Simulation summary

With LDA, we obtain for delta2-MoN (+2.25% shear, axes [11-20] and [0001]) a DOS within ~0.2 eV of EF of 0.456 states/eV per atom, an average Fermi velocity of 7.073 10⁵ m/s, a strain energy per atom of 4.849 meV per atom and a shear component of the stress tensor of 6.996 GPa.

Calculations on W2MoSi6 (space group C2/m) (biaxial ε∥ = +1%, (010) plane) with WC yield a DOS within ~0.2 eV of EF of 0.093 states/eV per atom.

Calculations on HfCl3 (space group P6_3/mcm) (at 2 GPa) with revTPSS (remark: doubtful) yield a DOS within ~0.2 eV of EF of 0.344 states/eV per atom.

Calculations on W (space group Im-3m) with PW91 yield a DOS within ~0.2 eV of EF of 0.474 states/eV per atom and an average Fermi velocity of 8.032 10⁵ m/s.

Calculations on Si3C (space group R3m) (uniaxial [0001] strain of -3%, laterally clamped) with PBE yield a DOS within ~0.2 eV of EF of 0.172 states/eV per atom, an average Fermi velocity of 6.120 10⁵ m/s and a uniaxial tensile stress (negative in compression) of -10.00 GPa.

With PBE+D2, we obtain for ScTiCu2 (space group P4/mmm) a DOS within ~0.2 eV of EF of 1.088 states/eV per atom, an average Fermi velocity of 2.433 10⁵ m/s, a spin polarization near EF of 26.34 % and a maximum local spin moment of 0.385 μ_B.

Calculations on Al4PSb3 (space group Cmmm) with PBEsol yield a DOS within ~0.2 eV of EF of 0.489 states/eV per atom.

Calculations on NbSiC2 (space group R3m) with LDA yield a DOS within ~0.2 eV of EF of 0.464 states/eV per atom and an average Fermi velocity of 3.405 10⁵ m/s.

With PBEsol, we obtain for La2GeMoN4 (space group P-6m2) (remark: doubtful) a DOS within ~0.2 eV of EF of 0.285 states/eV per atom.

With WC, we obtain for RuCuAl (space group I4mm) a DOS within ~0.2 eV of EF of 0.976 states/eV per atom and an average Fermi velocity of 2.947 10⁵ m/s.

Calculations on Rb2Cu2Cl3Br3 (space group Cm) with LDA (remark: doubtful) yield a DOS within ~0.2 eV of EF of 0.653 states/eV per atom.

With PBE, we obtain for Pd3CoSe2Te2 (space group P3m1) (biaxial ε∥ = +2.4%, (0001) plane) a DOS within ~0.2 eV of EF of 0.760 states/eV per atom, a strain energy per atom of 8.774 meV per atom and a half-trace of the in-plane stress tensor (compression negative) of 3.122 GPa.